Computed values

formula & space group & case & theory & remark & isotropic hfcc a(³¹P) [MHz] & anisotropic part of the ³¹P hyperfine tensor, (A∥ − a$_{iso}$)/2 [MHz] \\
\hline
cubic indium monophosphide & #216 & vacancy–Mg defect pair ($\mathrm{V_{P}}$–$\mathrm{Mg_{In}}$), charge +1, spin 1/2, about C3v symmetry, nucleus: P with 4 In at 2.55 to 2.56 Å, 6.29 Å from the atom with the most spin, mean of 3 alike & r²SCAN on HSE06 geometries & this charge is never the stable one; the isotropic part lacks core polarization & 13.1 & 3.12 \\
zinc-blende gallium monophosphide & #216 & Ti dopant on a Ga site ($\mathrm{Ti_{Ga}}$), charge -1, spin 1, about Td symmetry, nucleus: P with 4 Ga at 2.35 to 2.36 Å, 5.97 Å from the atom with the most spin, mean of 12 alike & DD-PBE0 on HSE06 geometries & the isotropic part lacks core polarization & 3.90 & 0.44 \\
β-trisilicon tetranitride & - & P–Mg defect pair ($\mathrm{P_{Si}}$–$\mathrm{Mg_{Si}}$), charge +1, spin 1, about C1 symmetry, nucleus: P with 4 N at 1.57 to 1.69 Å, part of the defect, 3.58 Å from the atom with the most spin & r²SCAN on HSE06 geometries & the isotropic part lacks core polarization & -3.28 & 0.46 \\
4H-carborundum & - & F–P defect pair ($\mathrm{F_{i}}$–$\mathrm{P_{Si}}$), 4H polytype, charge +1, spin 1/2, on the quasi-cubic site of Si, about C1 symmetry, nucleus: P with 4 C at 1.77 to 1.84 Å, part of the defect, 1.77 Å from the atom with the most spin & PBEsol on HSE06 geometries & this charge is never the stable one; the isotropic part lacks core polarization; in a test radical the isotropic part was over 25% off the all-electron value & -1.22 & -2.54 \\
disilicon dinitride oxide (Si$_{2}$N$_{2}$O) & #36 & P–F defect pair ($\mathrm{P_{Si}}$–$\mathrm{F_{O}}$), charge +1, spin 1/2, about C1 symmetry, nucleus: P with 3 N at 1.64 to 1.65 Å, part of the defect and with the most spin & DD-PBE0 on HSE06 geometries & the isotropic part lacks core polarization & 1845 & 184 \\